DFT results

Formula; System; Theory; Remark; Length of the new H-Hf bond in the product [Å]
fluorinated monoclinic HfO2(-111), with 18.3 F per nm²; ligand transfer F* + AlH(CH3)2 → H* + AlF(CH3)2, which hands H to a top Hf atom (originally bonded to 5 F and 3 O), 1.31 nm² cell; r2SCAN+rVV10; "other bonds change too; the starting site has a lower form; the surface is metastable, as it has a lower form"; 2.30